Formula	Symmetry	Method	Formation energy [eV atom⁻¹]
HfSe	P63/mmc	r2SCAN meta-GGA	-1.2